Calculated properties

| Formula | Symmetry | Case | Functional | Remark | E_surf [J m⁻²] |
|---|---|---|---|---|---|
| (10-11) rhombohedral Mn₄Cu surface | R-3m, No. 166 | 4.2 Å thick | PET-OMat-S (machine-learned potential) | - | 2.47 |
| SrCaSTe | R3m | (11-20) surface, 11.0 Å film | GGA-PBEsol | doubtful: it includes the strain energy of another functional's geometry | 0.71 |
| TaNb2N3 | R32 | (10-10) surface, 4.4 Å film | PET-MAD-S 1.6 (machine-learned potential) | - | 3.32 |
| (11-20) rhombohedral HgZnTe₂ surface | R3m, No. 160 | 4.4 Å thick | RPBE | - | 0.13 |
| (100) monoclinic Mn₂Fe₃ surface | C2/m, No. 12 | 10.4 Å thick | LDA | doubtful | 3.78 |
| (010) monoclinic CuGaSSe surface | Cc, No. 9 | 7.8 Å thick | PET-OMAD-S (machine-learned potential) | - | 0.42 |
| (100) tetragonal Hg₃SeTe₂ surface | I-4m2, No. 119 | 9.0 Å thick | GGA-PBE | doubtful: it includes the strain energy of another functional's geometry | 0.10 |
| (100) tetragonal Co₂ZrSi₂ surface | I4/mmm, No. 139 | 3.7 Å thick | vdW-DF-cx | doubtful: it includes the strain energy of another functional's geometry | 2.89 |
| (100) monoclinic Sc₅AlN₆ surface | C2/m, No. 12 | 19.9 Å thick | r²SCAN | - | 1.23 |
| PtZnGa2Al2 | R3m | (010) surface, 8.4 Å film | SevenNet-l3i5 (machine-learned potential) | - | 0.89 |
| Ta2NbGe4Si2 | C222 | (001) surface, 13.4 Å film | GGA-PBEsol | - | 2.06 |
| (100) collapsed tetragonal CaFe₂As₂ surface | I4/mmm, No. 139 | 5.9 Å thick | SevenNet-0 (machine-learned potential) | - | 1.21 |
| (001) tetragonal scheelite BiVO₄ surface | I4₁/a, No. 88 | 11.6 Å thick | r²SCAN | doubtful: it includes the strain energy of another functional's geometry | 0.42 |
| (11-20) trigonal Cd₂HgS₂Te surface | P3m1, No. 156 | 4.3 Å thick | r²SCAN | - | 0.21 |
| wurtzite CuCl | P63mc | (10-10) surface, 6.6 Å film | GGA-PBE | doubtful: the cells may differ in a second way, such as a distortion that only some of them made, so their differences needn't come from the stated change | 0.03 |
| B19 WIr | Pmma | (100) surface, 6.7 Å film | r²SCAN | - | 2.92 |
| (100) monoclinic Cu₂NCl surface | C2, No. 5 | 7.1 Å thick | GGA-PBEsol | - | 0.69 |
| (11-20) rhombohedral TiTaSi₂ surface | R-3m, No. 166 | 3.6 Å thick | PET-OMat-S (machine-learned potential) | - | 1.74 |
| rock-salt BaSe | Fm-3m | (001) surface, 13.1 Å film | LDA (VWN) | doubtful: it includes the strain energy of another functional's geometry | 0.40 |
| (110) tetragonal YScN₂ surface | P4/mmm, No. 123 | 14.2 Å thick | r²SCAN | doubtful: it includes the strain energy of another functional's geometry | 1.06 |
| (11-20) rhombohedral Li₂MgSnGe₂ surface | R3m, No. 160 | 9.0 Å thick | PET-MAD-S 1.6 (machine-learned potential) | - | 0.67 |
| (11-20) trigonal FeNiSe₂ surface | P-3m1, No. 164 | 5.4 Å thick | optB86b-vdW | doubtful: it includes the strain energy of another functional's geometry | 0.82 |
| (100) monoclinic CoNi₂ surface | C2/m, No. 12 | 12.0 Å thick | GGA-PBEsol | - | 2.50 |
| (11-20) rhombohedral Zn₄SSe₃ surface | R3m, No. 160 | 7.9 Å thick | SevenNet-l3i5+D3(BJ) (machine-learned potential) | - | 0.61 |
| (100) monoclinic FeCo₄ surface | C2/m, No. 12 | 3.6 Å thick | GGA-PBE | doubtful: it includes the strain energy of another functional's geometry | 2.88 |
| (100) orthorhombic Cd₂Hg₃SeTe₄ surface | Imm2, No. 44 | 9.1 Å thick | GGA-PBE | - | 0.13 |
| (100) monoclinic Co₂GeSi surface | P2₁, No. 4 | 9.1 Å thick | PW91 | doubtful: it includes the strain energy of another functional's geometry | 1.57 |
| Sn3C2Ge | P3m1 | (11-20) surface, 7.6 Å film | GGA-PBEsol | doubtful: it includes the strain energy of another functional's geometry | 0.88 |
| (11-20) rhombohedral NiAgAl₂ surface | R3m, No. 160 | 5.7 Å thick | EAM (force field) | - | 1.18 |
| Ge2SiC | P3m1 | (11-20) surface, 7.2 Å film | SevenNet-l3i5 (machine-learned potential) | - | 0.70 |
| AgCu | C2/m | (001) surface, 4.3 Å film | r²SCAN | - | 1.19 |
| (101) CuAl2-type Zr₂Rh surface | - | 4.2 Å thick | GGA-PBEsol | - | 1.88 |